| formula | symmetry | system | method | remark | impurity solution enthalpy [eV] | dissolution energy per dopant atom at saturation [eV] | solute misfit volume ΔV [Å^3] | Eb (solute–vacancy) [eV] |
|---|---|---|---|---|---|---|---|---|
| RuPt15B16 | Cm | dilute Ru solute | r2SCAN | - | 0.29 | 1.22 | -1.4 | -0.01 |
| Ni15CuSi24 | P3m1 | dilute Cu solute | r2SCAN | - | 0.37 | 0.45 | 2.6 | -0.06 |
| Ti15IrSi16 | No. 8 | dilute Ir solute | r2SCAN | with the Ir on Si | 0.11 | 1.74 | 6.5 | 0.50 |
| Hf24Ge15Bi | No. 44 | dilute Bi solute | r2SCAN | - | 0.96 | 0.96 | 11.8 | 0.67 |
| Co7Si16Bi | Fm-3m | dilute Bi solute | r2SCAN | - | 3.19 | 3.19 | 14.6 | 1.13 |
| Ta11WSi24 | No. 5 | dilute W solute | r2SCAN | - | -0.64 | 0.29 | -3.2 | 0.22 |
| Hf15RhSi16 | No. 8 | dilute Rh solute | r2SCAN | with the Rh on Si | -0.56 | 1.08 | 5.9 | -0.43 |
| TiTa24W7 | No. 69 | dilute Ti solute | r2SCAN | with the Ti on Ta | 0.16 | 0.16 | -1.2 | 0.15 |